{"formula": "Nb2AsP", "sg": "Imm2", "case": "(010) surface, 6.9 Å film", "xc": "LDA", "remark": "doubtful: it includes the strain energy of another functional's geometry", "surface energy [J m⁻²]": 2.8}
{"formula": "orthorhombic Au2S3", "sg": "Fdd2", "case": "(010) surface, 10.6 Å thick", "xc": "PBEsol", "surface energy [J m⁻²]": 0.5}
{"formula": "trigonal Sn2GeSeTe2", "sg": "P3m1", "case": "(11-20) surface, 8.5 Å thick", "xc": "WC", "remark": "doubtful: it includes the strain energy of another functional's geometry", "surface energy [J m⁻²]": 0.4}
{"formula": "CrB-type NiZr", "case": "(110) surface, 9.3 Å thick", "xc": "EAM (force field)", "surface energy [J m⁻²]": 2.4}